Relaxed structures from a DFT study of Cu on Ga's site next to N on As's site in GaAs (F-43m)

They can include metastable forms and reference structures, such as a clean host or a free molecule. Learned potentials proposed many of the starting structures, and made any amorphous part.

A periodic cell (As127CuGa127N), relaxed in r2SCAN:
256
Lattice="-11.3358 11.3358 11.3358 11.3358 -11.3358 11.3358 11.3358 11.3358 -11.3358" pbc="T T T"
As 12.641 10.024 -10.02
As 10.014 12.58 -10.009
Ga 11.322 8.558 -8.551
As 12.745 7.115 -7.11
As 9.904 9.931 -7.091
Ga 11.33 5.685 -5.685
Ga 8.502 8.511 -5.669
Ga 11.33 11.333 -5.675
Ga 8.496 14.17 -5.672
As 4.253 7.079 -4.254
As 9.919 7.088 -4.251
As 15.59 7.079 -4.253
As 7.079 9.919 -4.247
As 9.915 12.752 -4.249
As 7.077 15.592 -4.248
Ga 14.188 5.647 -2.832
Ga 2.833 5.652 -2.834
Ga 8.5 5.667 -2.834
Ga 5.664 8.497 -2.831
Ga 11.341 8.497 -2.83
Ga 2.831 11.336 -2.831
Ga 8.494 11.341 -2.832
Ga 5.644 14.192 -2.83
As 12.754 1.418 -1.42
As 4.226 4.216 -1.412
As 15.622 4.211 -1.42
As 9.921 4.25 -1.417
As 1.416 7.073 -1.416
As 7.075 7.073 -1.414
As 12.765 7.071 -1.417
As 4.247 9.916 -1.415
As 9.917 9.918 -1.415
As 1.415 12.756 -1.414
As 7.069 12.765 -1.417
As 4.21 15.626 -1.42
Ga 11.335 0.003 0.004
Ga 17.022 -0.004 0.005
Ga 2.766 2.752 -0.04
Ga 8.5 2.831 0
Ga 14.173 2.83 0.004
Ga 19.881 2.751 0.023
Ga 0.001 5.643 0.001
Ga 5.65 5.644 -0.001
Ga 17.018 5.644 0.002
Ga 11.337 5.666 0.003
Ga 2.831 8.494 0.001
Ga 8.496 8.496 0.001
Ga 0.004 11.335 0.005
Ga 5.665 11.335 0.002
Ga 2.831 14.178 0.003
Ga 8.494 14.174 -0.001
Ga 0.002 17.036 0.003
As 7.087 -1.416 1.417
As 12.755 -1.419 1.42
As 4.247 1.418 1.413
As 9.922 1.424 1.427
As 15.592 1.412 1.416
As 1.412 4.215 1.411
As 7.085 4.246 1.418
As 18.446 4.214 1.416
As 12.755 4.253 1.422
As -1.415 7.073 1.416
As 4.244 7.073 1.417
As 9.919 7.084 1.418
As 15.594 7.071 1.422
As 1.424 9.916 1.425
As 7.082 9.916 1.417
As -1.414 12.756 1.416
As 4.251 12.755 1.42
As 1.412 15.598 1.413
As 7.072 15.595 1.42
Ga 5.659 -2.829 2.827
Ga 11.338 -2.84 2.839
Ga 2.777 0.003 2.778
Ga 8.503 -0.001 2.837
Ga 14.174 0.001 2.836
Ga 19.845 0.045 2.804
Ga -0.034 2.753 2.768
Ga 5.664 2.829 2.83
Ga 17.001 2.833 2.838
Ga 2.822 5.644 2.823
Ga -2.833 5.651 2.832
Ga 8.501 5.666 2.836
Ga 14.163 5.674 2.846
Ga 0 8.494 2.832
Ga 5.663 8.494 2.833
Ga 11.328 8.508 2.839
Ga -2.831 11.336 2.831
Ga 2.847 11.333 2.848
Ga 8.506 11.327 2.837
Ga 0.003 14.178 2.832
Ga 5.671 14.166 2.842
Ga 2.826 17.018 2.826
Ga 11.335 2.849 2.852
As 18.43 -4.237 4.237
As 4.226 -1.411 4.227
As 15.619 -1.422 4.219
As -1.412 4.216 4.226
As 4.249 4.244 4.249
As 1.417 7.074 4.245
As 7.08 7.079 4.246
As -1.415 9.916 4.248
As -1.421 15.626 4.211
As 4.249 15.591 4.25
As 7.082 -4.257 4.254
As 9.923 -1.421 4.256
As 1.413 1.418 4.252
As 7.088 1.418 4.252
As 12.754 1.42 4.257
As 18.412 1.416 4.257
As 9.922 4.277 4.277
As 15.581 4.254 4.256
As -4.254 7.078 4.253
As 12.743 7.096 4.264
As 4.273 9.917 4.273
As 9.915 9.916 4.262
As 7.092 12.742 4.263
As 1.42 12.755 4.252
Ga 14.19 -2.836 5.65
Ga -2.831 14.192 5.644
Ga 2.827 -2.829 5.66
Ga 8.501 -2.839 5.671
Ga 5.653 0.005 5.654
Ga 11.339 0.001 5.673
Ga 16.998 0.001 5.669
Ga 2.831 2.83 5.666
Ga 8.503 2.838 5.671
Ga 14.162 2.846 5.679
Ga 0 5.645 5.65
Ga 5.664 5.663 5.664
Ga 11.324 5.717 5.713
Ga 16.991 5.675 5.674
Ga -2.832 8.497 5.665
Ga 2.833 8.495 5.663
Ga 8.487 8.488 5.676
Ga 14.105 8.519 5.729
Ga 0.001 11.335 5.666
Ga 5.71 11.322 5.71
Ga 8.516 14.101 5.728
Ga 2.842 14.166 5.671
Ga 5.673 16.991 5.673
As 9.923 -4.266 7.092
As 1.416 -1.417 7.089
As 7.079 -1.419 7.079
As 12.764 -1.423 7.077
As 4.252 1.418 7.089
As 9.921 1.419 7.089
As 15.578 1.422 7.089
As 1.418 4.247 7.087
As 7.084 4.252 7.084
As 12.74 4.269 7.096
As -1.415 7.074 7.076
As 4.247 7.08 7.08
As 9.913 7.152 7.145
As -4.249 9.919 7.08
As 1.417 9.916 7.082
As 7.143 9.91 7.143
As 4.263 12.742 7.092
As -1.418 12.765 7.07
As -4.249 15.592 7.077
As 1.42 15.593 7.074
As 7.098 15.563 7.098
As 12.669 9.928 7.18
As 9.923 12.652 7.178
Ga 8.516 -5.695 8.515
Ga 5.671 -2.84 8.502
Ga 11.343 -2.839 8.501
Ga 2.837 -0.001 8.504
Ga 8.501 0.001 8.501
Ga 0 2.831 8.501
Ga 5.672 2.839 8.504
Ga 11.329 2.845 8.513
Ga -2.835 5.668 8.5
Ga 2.836 5.667 8.502
Ga 8.491 5.688 8.491
Ga 14.105 5.737 8.512
Ga -5.673 8.513 8.503
Ga 0.001 8.496 8.497
Ga 5.677 8.488 8.488
Ga -2.833 11.341 8.495
Ga 2.838 11.327 8.507
Ga 5.729 14.102 8.516
Ga -5.672 14.171 8.496
Ga -0.002 14.173 8.495
Ga 11.067 8.737 8.718
Ga 8.72 11.064 8.718
N 9.841 9.845 9.842
As 9.937 -7.134 9.933
As 7.093 -4.266 9.923
As 4.256 -1.422 9.923
As 9.92 -1.421 9.92
As 1.427 1.424 9.923
As 7.089 1.419 9.922
As -1.418 4.251 9.921
As 4.277 4.277 9.922
As 9.918 4.273 9.918
As -4.253 7.09 9.919
As 1.418 7.085 9.92
As 7.145 7.152 9.914
As 12.656 7.188 9.914
As -7.097 9.935 9.905
As -1.416 9.918 9.917
As 4.263 9.916 9.915
As 7.179 12.651 9.922
As -4.251 12.752 9.916
Ga 8.718 8.737 11.067
Cu 11.059 11.009 11.066
Ga 2.839 -2.842 11.338
Ga 8.501 -2.839 11.343
Ga 0.004 0.002 11.335
Ga 5.673 0.001 11.339
Ga 2.852 2.849 11.336
Ga 8.513 2.845 11.329
Ga -5.688 5.687 11.33
Ga 0.003 5.667 11.337
Ga 5.714 5.717 11.324
Ga -2.831 8.498 11.341
Ga 2.84 8.509 11.328
Ga -8.558 8.563 11.321
Ga -5.677 11.334 11.331
As 7.096 4.269 12.741
As -7.115 7.119 12.745
As 4.265 7.097 12.743
As 9.914 7.188 12.658
As 7.179 9.926 12.67
As 1.42 -1.42 12.755
As 7.077 -1.423 12.764
As -1.421 1.418 12.754
As 4.257 1.42 12.755
As 1.422 4.253 12.755
As -1.417 7.072 12.765
Ga 8.512 5.737 14.106
Ga 5.73 8.517 14.106
Ga 5.65 -2.836 14.189
Ga 2.835 0.001 14.173
Ga 0.003 2.83 14.172
Ga 5.679 2.846 14.161
Ga -2.833 5.647 14.188
Ga 2.846 5.675 14.162
As 4.219 -1.422 15.619
As 1.416 1.413 15.591
As 7.089 1.422 15.578
As -1.42 4.212 15.622
As 4.256 4.255 15.58
As 1.422 7.073 15.592
Ga 0.004 -0.004 17.02
Ga 5.669 0.002 16.997
Ga 2.839 2.835 16.999
Ga 0.003 5.646 17.015
Ga 5.674 5.675 16.991
As 4.235 -4.236 18.43
As 4.257 1.417 18.41
As 1.416 4.218 18.441
Ga 2.8 0.052 19.843
Ga 0.031 2.754 19.875
As 1.318 1.246 21.35

A periodic cell (As127CuGa127N, net moment 2 μB), relaxed in HSE06:
256
Lattice="-11.367 11.367 11.367 11.367 -11.367 11.367 11.367 11.367 -11.367" pbc="T T T"
As 9.949 9.949 -7.117
Ga 8.529 8.53 -5.69
Ga 14.204 8.527 -5.693
Ga 8.526 14.204 -5.693
As 9.946 7.105 -4.265
As 15.631 7.1 -4.267
As 7.105 9.946 -4.265
As 12.786 9.945 -4.263
As 9.944 12.787 -4.263
As 7.099 15.631 -4.267
Ga 8.522 5.682 -2.843
Ga 14.229 5.663 -2.842
Ga 5.681 8.522 -2.843
Ga 11.372 8.52 -2.841
Ga 8.519 11.372 -2.841
Ga 5.662 14.229 -2.842
As 7.103 1.42 -1.422
As 12.789 1.423 -1.423
As 4.236 4.237 -1.415
As 15.665 4.224 -1.426
As 9.947 4.263 -1.422
As 1.419 7.103 -1.422
As 7.095 7.095 -1.42
As 12.8 7.091 -1.423
As 4.263 9.947 -1.422
As 9.945 9.945 -1.421
As 1.422 12.789 -1.423
As 7.091 12.8 -1.423
As 4.224 15.666 -1.426
As 1.318 1.318 -1.316
Ga 5.676 -0.001 -0.001
Ga 11.366 0.003 0.003
Ga 17.071 0.001 0.002
Ga 2.792 2.793 0
Ga 8.524 2.841 -0.001
Ga 14.214 2.84 0.001
Ga 19.927 2.788 -0.002
Ga -0.001 5.677 -0.001
Ga 5.667 5.668 0.002
Ga 11.369 5.683 0.001
Ga 17.063 5.665 -0.002
Ga 2.84 8.525 -0.001
Ga 8.521 8.521 0.001
Ga 14.212 8.519 0.001
Ga 0.002 11.367 0.003
Ga 5.683 11.369 0.001
Ga 2.839 14.214 0.001
Ga 8.518 14.212 0.001
Ga 0.001 17.071 0.002
Ga 5.665 17.063 -0.002
Ga 2.787 19.928 -0.002
As 1.318 -1.316 1.318
As -1.316 1.318 1.318
As 7.103 -1.422 1.42
As 12.789 -1.423 1.423
As 4.261 1.422 1.422
As 9.948 1.428 1.428
As 15.635 1.416 1.417
As 18.493 4.235 1.416
As 1.421 4.261 1.422
As 7.104 4.26 1.421
As 12.79 4.265 1.424
As -1.422 7.103 1.42
As 4.26 7.105 1.421
As 9.947 7.105 1.421
As 15.634 7.093 1.424
As 1.428 9.948 1.428
As 7.104 9.947 1.421
As -1.424 12.789 1.423
As 4.264 12.791 1.424
As 1.416 15.636 1.417
As 7.093 15.635 1.424
As 4.235 18.494 1.416
Ga 2.792 0 2.793
Ga 8.524 -0.001 2.841
Ga 14.214 0.001 2.84
Ga 19.927 -0.003 2.788
Ga -0.001 2.793 2.793
Ga 5.681 2.841 2.841
Ga 17.054 2.837 2.838
Ga 2.84 5.682 2.841
Ga 8.525 5.683 2.843
Ga -0.002 8.525 2.841
Ga 5.683 8.525 2.843
Ga 11.359 8.532 2.848
Ga 8.532 11.36 2.848
Ga 0.001 14.214 2.84
Ga 2.837 17.055 2.838
Ga -0.003 19.928 2.788
Ga 11.366 2.856 2.856
Ga 14.204 5.688 2.852
Ga 2.855 11.367 2.856
Ga 5.688 14.205 2.852
As 4.236 -1.416 4.237
As 15.665 -1.427 4.225
As 18.493 1.415 4.236
As -1.416 4.237 4.237
As -1.427 15.666 4.225
As 1.415 18.494 4.236
As 9.947 -1.423 4.264
As 1.421 1.422 4.262
As 7.104 1.42 4.261
As 12.79 1.424 4.265
As 4.26 4.261 4.261
As 9.948 4.285 4.286
As 15.63 4.263 4.263
As 1.42 7.105 4.261
As 7.099 7.1 4.257
As 12.778 7.113 4.276
As -1.423 9.947 4.264
As 4.285 9.948 4.286
As 9.943 9.944 4.277
As 1.423 12.791 4.265
As 7.112 12.778 4.276
As 4.262 15.63 4.263
Ga 8.522 -2.843 5.682
Ga 14.229 -2.842 5.663
Ga -0.001 -0.001 5.677
Ga 5.667 0.002 5.668
Ga 11.369 0.001 5.684
Ga 17.062 -0.003 5.666
Ga 2.84 2.841 5.682
Ga 8.525 2.842 5.683
Ga 14.204 2.851 5.689
Ga 0.002 5.668 5.668
Ga 5.68 5.68 5.68
Ga 11.356 5.726 5.726
Ga 17.038 5.688 5.689
Ga -2.844 8.522 5.682
Ga 2.842 8.526 5.683
Ga 8.51 8.511 5.69
Ga 14.143 8.536 5.748
Ga 0 11.369 5.684
Ga 5.725 11.357 5.726
Ga 8.536 14.143 5.748
Ga -2.843 14.229 5.663
Ga 2.851 14.205 5.689
Ga 5.688 17.038 5.689
Ga -0.003 17.063 5.666
As 9.946 -4.266 7.106
As 15.631 -4.268 7.1
As 7.095 -1.421 7.096
As 12.8 -1.424 7.092
As 4.26 1.42 7.105
As 9.947 1.421 7.105
As 15.634 1.424 7.094
As 1.42 4.26 7.105
As 7.099 4.257 7.1
As 12.777 4.276 7.113
As -1.421 7.095 7.096
As 4.256 7.1 7.1
As 15.612 7.115 7.115
As -4.266 9.946 7.106
As 1.421 9.947 7.105
As -1.424 12.8 7.092
As 4.275 12.778 7.113
As -4.268 15.631 7.1
As 1.424 15.635 7.094
As 7.114 15.613 7.115
As 9.934 7.159 7.16
As 7.159 9.934 7.16
As 12.686 9.941 7.201
As 9.94 12.686 7.201
Ga 8.529 -5.69 8.53
Ga 14.204 -5.693 8.527
Ga 5.681 -2.843 8.523
Ga 11.372 -2.841 8.52
Ga 2.84 -0.001 8.525
Ga 8.521 0 8.522
Ga 14.212 0 8.519
Ga -0.002 2.841 8.525
Ga 5.683 2.842 8.526
Ga 11.359 2.848 8.532
Ga -2.844 5.682 8.523
Ga 2.842 5.683 8.526
Ga 8.51 5.69 8.511
Ga 14.143 5.747 8.536
Ga -5.691 8.53 8.53
Ga 0 8.521 8.522
Ga 5.69 8.511 8.511
Ga -2.842 11.372 8.52
Ga 2.847 11.36 8.532
Ga 5.747 14.143 8.536
Ga -5.693 14.204 8.527
Ga 0 14.212 8.519
Ga 11.081 8.738 8.738
Ga 8.737 11.082 8.738
As 9.949 -7.117 9.95
As 7.105 -4.266 9.947
As 4.263 -1.423 9.948
As 9.945 -1.422 9.946
As 1.428 1.428 9.948
As 7.104 1.421 9.948
As -1.423 4.263 9.948
As 4.285 4.285 9.949
As 9.943 4.277 9.944
As -4.266 7.105 9.947
As 1.421 7.105 9.948
As 7.159 7.159 9.935
As 12.686 7.201 9.941
As -7.118 9.949 9.95
As -1.422 9.945 9.946
As 4.277 9.944 9.944
N 9.85 9.851 9.851
As 7.2 12.686 9.941
Ga 8.737 8.738 11.082
Cu 11.057 11.057 11.058
Ga 8.519 -2.841 11.372
Ga 0.002 0.003 11.367
Ga 5.683 0.001 11.37
Ga 8.532 2.848 11.36
Ga 2.855 2.856 11.367
Ga 0 5.683 11.37
Ga 5.725 5.726 11.357
Ga -2.842 8.52 11.372
Ga 2.847 8.532 11.36
As 9.94 7.201 12.687
As 7.2 9.941 12.687
As 1.422 -1.423 12.79
As 7.091 -1.424 12.801
As -1.424 1.423 12.79
As 4.264 1.424 12.791
As 1.423 4.265 12.791
As 7.112 4.276 12.778
As -1.424 7.091 12.801
As 4.275 7.113 12.778
Ga 8.536 5.747 14.144
Ga 5.747 8.536 14.144
Ga 8.526 -5.693 14.205
Ga 5.662 -2.842 14.23
Ga 2.839 0.001 14.214
Ga 8.518 0 14.213
Ga 0.001 2.84 14.214
Ga 5.688 2.851 14.205
Ga -2.843 5.663 14.23
Ga 2.851 5.688 14.205
Ga -5.693 8.527 14.205
Ga 0 8.519 14.213
As 7.099 -4.268 15.631
As 1.416 1.416 15.636
As 7.093 1.424 15.635
As 4.262 4.263 15.631
As -4.268 7.1 15.631
As 1.424 7.093 15.635
As 7.114 7.115 15.613
As 4.224 -1.427 15.666
As -1.427 4.224 15.666
Ga 5.688 5.688 17.039
Ga 0.001 0.001 17.072
Ga 5.665 -0.003 17.063
Ga 2.837 2.837 17.055
Ga -0.003 5.665 17.063
As 4.235 1.415 18.494
As 1.415 4.235 18.494
Ga 2.787 -0.003 19.928
Ga -0.003 2.788 19.928

A periodic cell (As127CuGa127N, charge -1, net moment 1 μB), relaxed in HSE06:
256
Lattice="-11.367 11.367 11.367 11.367 -11.367 11.367 11.367 11.367 -11.367" pbc="T T T"
Ga 11.366 8.527 -8.518
Ga 8.528 11.365 -8.518
As 7.103 7.102 -7.092
As 12.753 7.098 -7.069
As 9.945 9.944 -7.098
As 7.099 12.752 -7.069
Ga 17.045 5.682 -5.681
Ga 8.527 8.527 -5.66
Ga 14.201 8.531 -5.683
Ga 5.682 17.044 -5.681
Ga 11.297 5.703 -5.615
Ga 5.704 11.296 -5.615
As 12.769 4.279 -4.251
As 15.621 7.105 -4.261
As 12.782 9.946 -4.267
As 4.279 12.768 -4.251
As 9.947 12.782 -4.269
As 7.106 15.621 -4.262
As 7.098 4.324 -4.208
As 4.325 7.097 -4.208
As 9.856 7.115 -4.163
As 7.116 9.856 -4.163
Ga 5.672 2.855 -2.856
Ga 2.857 5.671 -2.856
Ga 17.043 2.846 -2.84
Ga 11.297 2.915 -2.827
Ga 14.184 5.703 -2.826
Ga 11.31 8.592 -2.819
Ga 2.916 11.297 -2.827
Ga 8.594 11.312 -2.821
Ga 5.704 14.185 -2.827
Ga 2.847 17.042 -2.84
Ga 8.246 5.913 -2.628
Ga 5.914 8.245 -2.628
N 7.004 7.003 -1.519
As 1.446 1.445 -1.418
As 7.104 1.44 -1.423
As 18.467 1.424 -1.418
As 12.746 1.463 -1.425
As 4.324 4.322 -1.427
As 15.618 4.271 -1.42
As 9.842 4.368 -1.423
As 1.441 7.103 -1.423
As 12.75 7.128 -1.426
As 4.369 9.841 -1.423
As 1.463 12.745 -1.424
As 7.129 12.751 -1.427
As 4.271 15.618 -1.42
As 1.425 18.467 -1.418
As 9.817 9.82 -1.341
Ga 5.909 5.906 -0.278
Cu 8.211 8.214 -0.252
Ga 11.293 11.292 -0.058
Ga 0.016 0.015 0
Ga 5.694 0.009 -0.008
Ga 11.363 0.009 0.003
Ga 17.041 0.007 0.003
Ga 2.888 2.887 -0.013
Ga 8.525 2.872 0.006
Ga 14.182 2.865 0.004
Ga 0.01 5.693 -0.008
Ga 17.046 5.681 0.007
Ga 11.287 5.752 0.01
Ga 2.874 8.524 0.006
Ga 14.186 8.523 -0.002
Ga 5.752 11.288 0.007
Ga 0.01 11.362 0.003
Ga 2.865 14.181 0.003
Ga 8.524 14.186 -0.002
Ga 0.007 17.041 0.003
Ga 5.682 17.045 0.007
As 7.105 4.365 1.333
As 4.366 7.103 1.332
As 1.425 -1.418 1.423
As 7.107 -1.418 1.42
As 12.789 -1.417 1.425
As 18.468 -1.418 1.422
As -1.417 1.424 1.423
As 4.276 1.437 1.409
As 9.943 1.432 1.418
As 15.614 1.431 1.423
As 1.438 4.275 1.409
As 12.748 4.299 1.412
As 18.467 4.252 1.433
As -1.417 7.106 1.42
As 15.622 7.105 1.42
As 9.796 7.199 1.355
As 7.2 9.8 1.355
As 1.433 9.942 1.418
As 12.762 9.945 1.409
As 4.3 12.747 1.412
As -1.416 12.788 1.425
As 9.947 12.763 1.409
As 1.432 15.614 1.423
As 7.106 15.621 1.42
As -1.417 18.467 1.422
As 4.253 18.466 1.433
Ga 5.684 -2.84 2.841
Ga 2.853 0.013 2.832
Ga 8.529 0.009 2.841
Ga 0.014 2.852 2.833
Ga 5.699 2.911 2.776
Ga 11.365 2.851 2.842
Ga -2.84 5.683 2.84
Ga 2.912 5.697 2.776
Ga 8.543 5.707 2.819
Ga 14.194 5.685 2.84
Ga 0.01 8.528 2.841
Ga 5.711 8.537 2.817
Ga 11.302 8.516 2.789
Ga 8.52 11.303 2.79
Ga 2.853 11.363 2.842
Ga 5.687 14.193 2.84
Ga -2.849 17.055 2.848
Ga 11.38 -2.844 2.856
Ga 14.215 -0.004 2.854
Ga 17.049 2.821 2.864
Ga -2.843 11.379 2.856
Ga -0.003 14.214 2.854
Ga 2.822 17.049 2.864
As 7.101 1.458 4.226
As 4.277 4.275 4.249
As 1.459 7.1 4.226
As 12.756 7.111 4.237
As 7.113 12.756 4.237
As 7.103 -4.264 4.264
As 12.811 -4.262 4.285
As 4.262 -1.417 4.257
As 9.95 -1.418 4.266
As 15.641 -1.43 4.276
As 1.428 1.427 4.253
As 12.79 1.422 4.264
As -1.416 4.262 4.257
As 9.941 4.267 4.26
As 15.623 4.259 4.265
As -4.263 7.102 4.263
As 7.102 7.098 4.264
As -1.417 9.949 4.266
As 4.271 9.939 4.257
As 9.945 9.944 4.268
As -4.262 12.81 4.285
As 1.423 12.788 4.264
As -1.429 15.64 4.276
As 4.26 15.622 4.264
Ga 14.255 -2.855 5.725
Ga 8.526 -2.841 5.684
Ga 0.007 0.006 5.678
Ga 5.686 0.023 5.66
Ga 11.38 -0.006 5.691
Ga -2.835 2.834 5.683
Ga 8.528 2.843 5.679
Ga 14.219 2.826 5.693
Ga 2.851 2.85 5.669
Ga 0.024 5.685 5.66
Ga 5.691 5.689 5.685
Ga 11.367 5.68 5.679
Ga -2.84 8.525 5.684
Ga 2.846 8.526 5.678
Ga 8.52 8.519 5.679
Ga 14.191 8.522 5.668
Ga -0.005 11.379 5.691
Ga 5.682 11.366 5.679
Ga 11.363 11.362 5.683
Ga 2.827 14.218 5.693
Ga 8.523 14.19 5.668
Ga -2.854 14.254 5.725
As 9.948 -4.263 7.105
As 7.1 -1.41 7.093
As 12.806 -1.432 7.114
As 4.263 1.425 7.098
As 9.951 1.416 7.104
As 1.426 4.262 7.098
As 7.106 4.26 7.108
As 12.794 4.255 7.104
As -1.409 7.1 7.093
As 4.261 7.105 7.108
As 9.947 7.102 7.107
As 15.622 7.103 7.097
As -4.262 9.947 7.104
As 7.103 9.946 7.107
As 1.418 9.95 7.103
As -1.431 12.805 7.114
As 4.256 12.792 7.104
As 7.104 15.621 7.097
Ga 11.369 -8.525 8.526
Ga 8.524 -5.687 8.522
Ga 11.377 -2.85 8.532
Ga 5.678 -2.836 8.521
Ga 2.832 0.003 8.518
Ga 8.527 -0.003 8.524
Ga 0.004 2.831 8.517
Ga 5.683 2.84 8.526
Ga 11.393 2.816 8.529
Ga -2.835 5.677 8.521
Ga 2.841 5.682 8.525
Ga 8.533 5.676 8.528
Ga -5.686 8.523 8.522
Ga -0.001 8.526 8.524
Ga 5.677 8.532 8.528
Ga 11.368 8.522 8.527
Ga -8.524 11.368 8.526
Ga -2.849 11.376 8.532
Ga 2.817 11.392 8.529
Ga 8.523 11.367 8.527
As 9.947 -7.102 9.948
As 7.101 -4.262 9.946
As 4.254 -1.422 9.944
As 9.95 -1.423 9.946
As 1.396 1.395 9.948
As 7.104 1.417 9.948
As 9.961 4.246 9.946
As -1.421 4.253 9.944
As 4.255 4.254 9.948
As -4.261 7.1 9.946
As 1.418 7.103 9.947
As 7.105 7.104 9.947
As -7.101 9.946 9.948
As -1.421 9.949 9.946
As 4.247 9.96 9.946
As 9.954 9.954 9.949
Ga 8.525 -8.523 11.37
Ga 8.525 -2.839 11.37
Ga 5.677 -0.005 11.365
Ga 2.823 2.822 11.36
Ga 8.527 2.838 11.369
Ga -0.004 5.676 11.365
Ga 5.68 5.679 11.366
Ga -8.522 8.525 11.37
Ga -2.838 8.524 11.37
Ga 2.839 8.527 11.369
Ga 8.529 8.528 11.368
As 7.104 -1.415 12.796
As 4.255 1.414 12.786
As 1.415 4.255 12.786
As 7.104 4.26 12.788
As -1.414 7.103 12.796
As 4.261 7.104 12.788
Ga 5.678 -2.845 14.208
Ga 2.823 -0.013 14.196
Ga -0.012 2.823 14.197
Ga 5.679 2.836 14.206
Ga -2.844 5.678 14.209
Ga 2.837 5.678 14.206
Ga 5.689 8.517 14.215
As 4.256 -1.422 15.625
As 1.415 1.414 15.626
As -1.421 4.255 15.625
As 4.257 4.256 15.623
Ga 5.679 -0.001 17.047
Ga 2.836 2.835 17.044
Ga 0 5.679 17.048
Ga 5.67 5.669 17.056
As 1.42 -1.422 18.474
As -1.421 1.419 18.474
As 4.259 1.417 18.467
As 1.419 4.259 18.467
